Computed values

We ran r2SCAN with HSE06 band edges on a Pt substitutional on Zn (Pt_Zn) in Zn4SeS3 (#215) (an ordered alloy) (remark: such peaks were too low in GaN) and found that its peak photon energy emitted if hole capture by the -1 charge state is radiative is 1.28 eV.

When the etch step (*O)2SiF2 + Cl2(g) → (*O)SiClF2 + *OCl (Cl2 breaking the Si-O back bond; once the site has reacted with 1 HF) on amorphous-phase SiO2, θ(F) = 4.1 nm⁻² (at a site where one Si atom starts bonded to F at 1.56, F at 1.57, O at 1.60, O at 1.60 Å, 1.45 nm² cell) is calculated with ωB97M-V//r2SCAN+rVV10 (remark: r2SCAN+rVV10 missed its lab check on barriers; a lower path may exist; one patch of a glass that a learned potential made; one site of one small amorphous model; the surface is metastable, as it has a lower form), the activation energy Ea, referenced to the adsorbed state is 3.61 eV, the transition-state energy relative to the separated reactants is 3.31 eV, the reverse barrier is 2.05 eV and the overall activation barrier (maximum energy increase from any state to a subsequent one) is 3.61 eV.

We ran B3LYP-D4/C-PCM on the second intermediate in the aqueous cleavage of the Si-P bond of SiH2(OH)-PH2 (a cluster model of phosphorus-doped silicon) by OH⁻ with N(CH3)4⁺ (3 further explicit waters, etchant at 1 mol/L, its parts already together, associative path; at this point: with the bond broken and a new group on the center) and found that its Si-P bond distance (bond to the leaving group) is 4.099 Å.

We ran PBEsol + harmonic transition-state theory on rescaled r2SCAN geometries and vibrations on I_i diffusion in RhSi (#62) (at rest I takes a site of Si and pushes that atom out, in the fastest direction, along [010], under 1 bar of I2, as if the solution stayed dilute and no compound formed) (remark: not checked against measurements; the lowest interstitial has a host atom off its site, which may take a high barrier to reach; the small cell strains the interstitial, raising its energy; the small cell strains the saddle, raising its energy; one saddle of the network is mostly a move of host atoms, with an assumed prefactor; a lower path may have been missed) and found that its base-10 logarithm of the permeability in atoms per meter per second at 100 °C is -97.9, its base-10 logarithm of the permeability in atoms per meter per second at 400 °C is -46.6 and its base-10 logarithm of the permeability in atoms per meter per second at 800 °C is -22.7.

When Mg on Hf's site next to N on O's site in monoclinic HfO2 (P21/c) (charge 0, spin 1/2, on the O site with 3 Hf at a mean 2.08 Å, about C1 symmetry, nucleus: Hf with 6 O at 2.09 to 2.19 Å and 1 N at 2.21 Å, 2.21 Å from the atom with the most spin) is calculated with DD-PBE0 on HSE06 geometries, the N↑ − N↓ in the atom's Voronoi cell is -0.006 electrons.

When Cl on O's site next to La on Al's site in alpha-Al2O3 (R-3c) (charge 0, spin 1/2, about C1 symmetry, nucleus: Al with 5 O at 1.79 to 1.95 Å and 1 Cl at 2.25 Å, 3.4 Å from the atom with the most spin) is calculated with PBEsol on HSE06 geometries (remark: this charge is never the stable one; the sign means little, as η is near 1), the ²⁷Al nuclear quadrupole coupling constant (NQCC) is -3.21 MHz.

We ran HSE06 on the As–Cl complex (As_Si–Cl_C) in 4H-SiC (#186) (4H polytype, charge +1, spin 1/2, on the hexagonal site of C and the hexagonal site of Si, about Cs symmetry, nucleus: Si with 3 C at 1.83 Å and 1 Cl at 2.45 Å, with the most spin) (remark: the isotropic part lacks core polarization) and found that its smallest-magnitude principal value of the ²⁹Si hyperfine tensor is -55.5 MHz, its ²⁹Si A-tensor principal component of second-largest magnitude is -55.6 MHz and its ²⁹Si HF tensor principal value Aii (largest in magnitude) is -185 MHz.

We ran r²SCAN on the Bi–F complex (Bi_Si–F_i) in diamond cubic Si (net spin 0 μB at charge +2 and 1 μB at charge +1) (remark: one charge is never the lowest (negative U); the pair isn't bound at some charges; such barriers missed their lab check, and real ones can be far lower) and found that its classical h⁺ capture barrier (CCD curve crossing, q_initial = +1) is 0.36 eV.

When the second intermediate in the aqueous cleavage of the Si-O bond of SiF3-OHf(OH)3 (a cluster model of a silicate of Hf) by F⁻ (3 further explicit waters, etchant at 1 mol/L, associative path; at this point: adduct) is calculated with ωB97M-V/SMD//B3LYP-D4, the Wiberg bond index of the Si–O bond to the leaving group is 0.68, the intrinsic atomic orbital (IAO) charge on the Si center is 2.05 e and the partial charge on the leaving oxygen from intrinsic atomic orbital analysis is -0.86 e.

We ran HSE06 on the Zn–F complex (Zn_Ga–F_i) in wurtzite GaN (in its lowest form at each charge) (remark: not checked against measurements) and found that its (0/-1) charge transition level above the VBM at -1.5% hydrostatic volume change is 1.337 eV, its (0/-1) charge transition level above the VBM at +1.5% hydrostatic volume change is 1.333 eV, its Fermi level above EV at which the stable charge state changes between 0 and -1, with -2% biaxial strain in the (001) plane is 1.083 eV, its CTL (0/-1) from the valence band edge at -1% strain, [100] uniaxial loading, most favourable orientation is 1.309 eV and its CTL (0/-1) from the valence band edge at +1% strain, [100] uniaxial loading, most favourable orientation is 1.385 eV.

We ran r2SCAN+rVV10 on a single Ti adatom at an A step (with a square microfacet) of Mg(0001) (remark: the adatom is metastable, as it's lower once it enters or rearranges the surface) and found that its E(step foot) − E(terrace) is -0.843 eV.

When a Ga vacancy near the interface of Al2O3 on Ga-terminated GaAs(001) (3.2 Å into the GaAs from interface 1, the upper cation-terminated (001) face of GaAs against Al2O3, at a site bonded to 4 As) is calculated with HISS (remark: one site in one model; a metastable level in HSE06; includes a wider rearrangement of the stack; the defect moves or rebonds away from this site; not converged with the cell's size; the same calculation in HSE06 missed its lab check), the +3/+2 CTL relative to the GaAs VBM is 0.48 eV, the +2/+1 CTL relative to the GaAs VBM is 0.36 eV and the +1/0 CTL relative to the GaAs VBM is 1.46 eV.